r²SCAN+rVV10 predicts that AlGaN2(100) (Pmc21) [wurtzite (11-20)] on top of BN(110) (F-43m) has an ideal work of separation of 1.27 J/m², a shortest distance across the interface of 1.45 Å and a dipole-induced potential shift at the interface of -0.99 eV.
r²SCAN+rVV10 gives KDyS2(0001) (R-3m) on top of SrMg2N2(0001) (P-3m1) an ideal work of separation of 0.18 J/m², a shortest distance across the interface of 3.02 Å and a dipole-induced potential shift at the interface of -0.76 eV.
r²SCAN+rVV10 predicts that a Ni(111)/TaSi2(10−11) stack (remark: this method failed its lab check) has an ideal work of separation of 4.12 J/m², a metal–substrate work of adhesion W_a (not exceeding 2σ_metal) of 4.12 J/m² and a Young's contact angle of 48 deg.
r²SCAN+rVV10 predicts that an In(101)/tetragonal zirconia-structured ZrO2(001) stack (remark: this method failed a lab check: a work of adhesion's change between two substrates) has an ideal work of separation of 0.50 J/m², a metal–substrate work of adhesion W_a (not exceeding 2σ_metal) of 0.50 J/m² and a Young's contact angle of 92 deg.
r²SCAN+rVV10 predicts that Pm-3m Ba3SnO(110) on Immm Ti3B4(001) has an ideal work of separation of 0.96 J/m², a shortest distance across the interface of 2.70 Å and a Φ(Ba3SnO) − Φ(Ti3B4) of -2.13 eV.
r²SCAN+rVV10 predicts that CaZn2As2(10-11) (P-3m1) on top of PtP2(100) (Pa-3) has an ideal work of separation of 0.93 J/m², a shortest distance across the interface of 2.30 Å and a dipole-induced potential shift at the interface of -1.55 eV.
r²SCAN+rVV10 gives Fm-3m MgS(100) on R-3c Al2O3(11-23) an ideal work of separation of 1.41 J/m², a shortest distance across the interface of 2.01 Å and a dipole-induced potential shift at the interface of 1.10 eV.
r²SCAN+rVV10 predicts that TiC(100) (Fm-3m) on top of LaRh(010) (Cmcm) has an ideal work of separation of 1.99 J/m², a shortest distance across the interface of 2.06 Å and a Φ(TiC) − Φ(LaRh) of 1.67 eV.
r²SCAN+rVV10 predicts that Pt2Si(101) (I4/mmm) on top of NdZn(110) (Pm-3m) has an ideal work of separation of 3.09 J/m², a shortest distance across the interface of 2.54 Å and a Φ(Pt2Si) − Φ(NdZn) of 1.88 eV.
r²SCAN+rVV10 gives PdSb2(100) (Pa-3) on top of NiMnSb(100) (F-43m) an ideal work of separation of 2.07 J/m², a shortest distance across the interface of 2.45 Å and a Φ(PdSb2) − Φ(NiMnSb) of 0.69 eV.
r²SCAN+rVV10 gives Sb2TeSe2(0001) (R3m) on top of Ca2ZnN2(001) (I4/mmm) an ideal work of separation of 0.58 J/m², a shortest distance across the interface of 3.26 Å and a dipole-induced potential shift at the interface of 2.04 eV.
r²SCAN+rVV10 predicts that InTaO4(110) (P2/c) on top of Lu2O3(110) (Ia-3) has an ideal work of separation of 2.79 J/m², a shortest distance across the interface of 1.98 Å and a dipole-induced potential shift at the interface of 1.75 eV.
r²SCAN+rVV10 gives a Cu3Au(111)/Ta2Si(101) stack an ideal work of separation of 3.63 J/m², a metal–substrate work of adhesion W_a (not exceeding 2σ_metal) of 3.26 J/m², a Young's contact angle of 0 deg and a metal–substrate distance of 1.84 Å.
r²SCAN+rVV10 predicts that BaTiO3(11-20) (R3m) on top of AlInAs2(100) (P-4m2) [zincblende (110)] has an ideal work of separation of 1.57 J/m², a shortest distance across the interface of 1.82 Å and a dipole-induced potential shift at the interface of -2.47 eV.
r²SCAN+rVV10 gives Fm-3m Al(111) on P-3m1 HfS2(0001) (remark: this method failed a lab check: work of separation) an ideal work of separation of 0.51 J/m².
r²SCAN+rVV10 gives ZrSi2(021) (Cmcm) on top of PtSb(10-10) (P63/mmc) an ideal work of separation of 1.83 J/m², a shortest distance across the interface of 2.31 Å and a Φ(ZrSi2) − Φ(PtSb) of 0.24 eV.
r²SCAN+rVV10 gives a Pd(111)/MgSiN2(010) stack (remark: this method failed its lab check) an ideal work of separation of 2.07 J/m², a metal–substrate work of adhesion W_a (not exceeding 2σ_metal) of 2.07 J/m² and a Young's contact angle of 84 deg.
r²SCAN+rVV10 predicts that Fm-3m YSe(100) on Fd-3m LaNi2(100) has an ideal work of separation of 1.52 J/m², a shortest distance across the interface of 2.38 Å and a Φ(YSe) − Φ(LaNi2) of -0.76 eV.
r²SCAN+rVV10 gives P42/mnm TiO2(100) on I4/mmm CaO2(001) an ideal work of separation of 0.51 J/m², a shortest distance across the interface of 1.94 Å and a dipole-induced potential shift at the interface of 1.20 eV.
r²SCAN+rVV10 gives SrZrO3(010) (Pnma) on top of Ge(100) (Fd-3m) a work of separation W_sep of 1.17 J/m², a minimum film–substrate interatomic distance of 1.86 Å and a dipole-induced energy shift at the interface of -1.05 eV.
r²SCAN+rVV10 predicts that KCl(100) (Fm-3m) on top of Cu2CdGeTe4(001) (I-42m) has an ideal work of separation of 0.29 J/m², a shortest distance across the interface of 2.41 Å and a dipole-induced potential shift at the interface of -1.00 eV.
r²SCAN+rVV10 predicts that Pm-3m VTc(100) on Pa-3 PtP2(100) (remark: this method failed a lab check: work of separation) has an ideal work of separation of 4.34 J/m².
r²SCAN+rVV10 gives Au(100) (Fm-3m) on top of MoP(10-10) (P-6m2) an ideal work of separation of 1.94 J/m², a shortest distance across the interface of 2.33 Å and a Φ(Au) − Φ(MoP) of -0.20 eV.
r²SCAN+rVV10 predicts that Lu2O3(110) (Ia-3) on top of ZrO2(110) (Fm-3m) has an ideal work of separation of 3.41 J/m², a shortest distance across the interface of 2.08 Å and a dipole-induced potential shift at the interface of -0.59 eV.
r²SCAN+rVV10 gives P63/mmc WS2(0001) on R-3m Ca2Pt3O8(0001) an ideal work of separation of 0.49 J/m², a shortest distance across the interface of 3.01 Å and a dipole-induced potential shift at the interface of 1.13 eV.
r²SCAN+rVV10 gives Au(001) on MoO2(100) (tugarinovite structure) an ideal work of separation of 1.08 J/m², a metal–substrate work of adhesion W_a (not exceeding 2σ_metal) of 1.08 J/m², a Young's contact angle of 103 deg and a metal–substrate distance of 2.15 Å.
r²SCAN+rVV10 gives YPt2(111) (Fd-3m) on top of HfS2(0001) (P-3m1) (remark: this method failed a lab check: work of separation) an ideal work of separation of 1.47 J/m².
r²SCAN+rVV10 predicts that TiSi(001) (Pnma) on top of Mg(0001) (P63/mmc) has an ideal work of separation of 1.71 J/m², a shortest distance across the interface of 2.64 Å and a Φ(TiSi) − Φ(Mg) of 0.07 eV.
r²SCAN+rVV10 predicts that Ti9Se2(100) (Pbam) on top of BN(110) (F-43m) (remark: this method failed a lab check: work of separation) has an ideal work of separation of 2.75 J/m².
r²SCAN+rVV10 predicts that NbC(100) (Fm-3m) on top of MoO2(001) (P42/mnm) has an ideal work of separation of 1.59 J/m², a shortest distance across the interface of 1.97 Å and a Φ(NbC) − Φ(MoO2) of -0.81 eV.
r²SCAN+rVV10 gives a Na(110)/B-ended MoB2(0001) stack an ideal work of separation of 2.09 J/m², a metal–substrate work of adhesion W_a (not exceeding 2σ_metal) of 0.53 J/m², a Young's contact angle of 0 deg and a metal–substrate distance of 2.16 Å.
r²SCAN+rVV10 gives CdZnTe2(100) (P-4m2) [zincblende (110)] on top of MgF2(110) (P42/mnm) an ideal work of separation of 0.58 J/m², a shortest distance across the interface of 2.39 Å and a dipole-induced potential shift at the interface of -0.42 eV.